Calculated properties

When alpha-Ga2O3 (R-3c) is calculated with HSE, the calculated widest gap in the density of states around EF is 4.624 eV and the calculated energy of the lowest unoccupied state relative to the highest occupied state is 4.624 eV. In the lab, Ga2O3 (R-3c) shows a band gap of 5.1 eV (α, corundum). We ran B3PW91 on oxygen substituting for chlorine (O(Cl)) in Ba2ClN (R-3m) (25% O-doped) (remark: doubtful) and found that its calculated widest gap in the density of states around EF is 1.624 eV.